Simulation summary

Calculations on aqueous [Fe(C5H7O2)(OH)(H2O)2] (distorted trigonal bipyramidal, quintet, ligand bound by 2 carbonyl O; ligand, in any protonation state: acetylacetonate) with ωB97M-V/SMD//B3LYP-D4 with no outer waters yield an IAO charge on Fe of 1.39 e, an intrinsic atomic orbital charge on the acetylacetonate ligand of -0.75 e, a hydroxide ligand IAO charge of -0.78 e, an IAO group charge averaged over the water ligands of 0.07 e, a charge of the most positive hydrogen atom in the intrinsic atomic orbital basis of 0.432 e and a spin density condensed to the iron atom of 3.75.